Calculated properties

crystal  symmetry  system  functional  remark  result
ZnBeSe2  Cm  holes  r2SCAN with spin–orbit coupling  -  peak τ-scaled power factor σS²/τ at 300 K under the constraint abs(S) ≥ 100 μV K⁻¹ 5.7 ×10¹⁰ W/(m K² s); peak τ-scaled power factor σS²/τ at 600 K under the constraint abs(S) ≥ 100 μV K⁻¹ 24 ×10¹⁰ W/(m K² s)
Bi₂OSe₂  P4/nmm  holes in the valence band  r2SCAN with spin–orbit coupling  The undoped crystal's own electrons and holes change the coefficient by 10 μV/K or more up to 10¹⁹ per cm³ at 600 K and up to 10²⁰ at 900 K, and the second set's often at heavier doping and lower temperature too. Those values, of which some even have their sign reversed, hang on the gap, and on giving electrons and holes the same relaxation time. r2SCAN usually makes a gap too narrow. HSE06 gives these bands a gap of 0.48 eV  peak τ-scaled power factor σS²/τ at 300 K under the constraint abs(S) ≥ 100 μV K⁻¹ 12 ×10¹⁰ W/(m K² s); peak τ-scaled power factor σS²/τ at 600 K under the constraint abs(S) ≥ 100 μV K⁻¹ 32 ×10¹⁰ W/(m K² s)
ReP₃  Pnma  n-type carriers  r2SCAN with spin–orbit coupling  The undoped crystal's own electrons and holes change the coefficient by 10 μV/K or more up to 10¹⁹ per cm³ at 300 K, up to 10²⁰ at 600 K and up to 10²⁰ at 900 K, and the second set's often at heavier doping and lower temperature too. Those values hang on the gap, and on giving electrons and holes the same relaxation time. r2SCAN usually makes a gap too narrow. HSE06 gives these bands a gap of 0.39 eV  maximum S²σ/τ at 300 K 24 ×10¹⁰ W/(m K² s); maximum S²σ/τ at 600 K 50 ×10¹⁰ W/(m K² s); maximum S²σ/τ at 900 K 70 ×10¹⁰ W/(m K² s)
Cs₂Al₂Si₃O₁₀  Fdd2  n-type carriers  r2SCAN with spin–orbit coupling  -  maximum S²σ/τ at 300 K 2.8 ×10¹⁰ W/(m K² s); maximum S²σ/τ at 600 K 7.8 ×10¹⁰ W/(m K² s); maximum S²σ/τ at 900 K 14 ×10¹⁰ W/(m K² s)
Sr₂CrO₅  C2/m  n-type carriers  r2SCAN with spin–orbit coupling  The undoped crystal's own electrons and holes change the coefficient by 10 μV/K or more up to 10¹⁸ per cm³ at 600 K and up to 10¹⁹ at 900 K, and the second set's often at heavier doping and lower temperature too. Those values, of which some even have their sign reversed, hang on the gap, and on giving electrons and holes the same relaxation time. r2SCAN usually makes a gap too narrow. HSE06 gives these bands a gap of 2.13 eV; The electrons are so heavy that they may hop rather than move in bands, which the calculation assumes  maximum S²σ/τ at 300 K 9.5 ×10¹⁰ W/(m K² s); maximum S²σ/τ at 600 K 9.7 ×10¹⁰ W/(m K² s); maximum S²σ/τ at 900 K 8.3 ×10¹⁰ W/(m K² s)
Ca3Ir(CN)3  P63/m  electrons  HSE06 with spin–orbit coupling  -  maximum S²σ/τ at 300 K 4.0 ×10¹⁰ W/(m K² s); maximum S²σ/τ at 600 K 11 ×10¹⁰ W/(m K² s); maximum S²σ/τ at 900 K 20 ×10¹⁰ W/(m K² s)
GaAl₂As₃  Cc  holes in the valence band  r2SCAN with spin–orbit coupling  -  peak τ-scaled power factor σS²/τ at 300 K under the constraint abs(S) ≥ 100 μV K⁻¹ 8.4 ×10¹⁰ W/(m K² s); peak τ-scaled power factor σS²/τ at 600 K under the constraint abs(S) ≥ 100 μV K⁻¹ 34 ×10¹⁰ W/(m K² s)
BaMo₂O₅(SeO₃)₂  Cmc2₁  n-type carriers  HSE06 with spin–orbit coupling  -  maximum S²σ/τ at 300 K 5.3 ×10¹⁰ W/(m K² s); maximum S²σ/τ at 600 K 6.3 ×10¹⁰ W/(m K² s); maximum S²σ/τ at 900 K 5.5 ×10¹⁰ W/(m K² s)
Lu3TaO7  C2221  electrons  HSE06 with spin–orbit coupling  -  maximum S²σ/τ at 300 K 11 ×10¹⁰ W/(m K² s); maximum S²σ/τ at 600 K 23 ×10¹⁰ W/(m K² s); maximum S²σ/τ at 900 K 27 ×10¹⁰ W/(m K² s)
antifluorite K₂PtCl₆  Fm3̄m  n-type carriers  HSE06 with spin–orbit coupling  -  maximum S²σ/τ at 300 K 9.5 ×10¹⁰ W/(m K² s); maximum S²σ/τ at 600 K 24 ×10¹⁰ W/(m K² s); maximum S²σ/τ at 900 K 36 ×10¹⁰ W/(m K² s)
SrSc₂O₄  Fd3̄m  n-type carriers  HSE06 with spin–orbit coupling  -  maximum S²σ/τ at 300 K 7.5 ×10¹⁰ W/(m K² s); maximum S²σ/τ at 600 K 22 ×10¹⁰ W/(m K² s); maximum S²σ/τ at 900 K 40 ×10¹⁰ W/(m K² s)
SrYCuTe₂S  Cmcm  n-type carriers  r2SCAN with spin–orbit coupling  The undoped crystal's own electrons and holes change the coefficient by 10 μV/K or more up to 10¹⁸ per cm³ at 900 K, and the second set's often at heavier doping and lower temperature too. Those values hang on the gap, and on giving electrons and holes the same relaxation time. r2SCAN usually makes a gap too narrow. HSE06 gives these bands a gap of 1.04 eV  maximum S²σ/τ at 300 K 3.2 ×10¹⁰ W/(m K² s); maximum S²σ/τ at 600 K 8.7 ×10¹⁰ W/(m K² s); maximum S²σ/τ at 900 K 16 ×10¹⁰ W/(m K² s)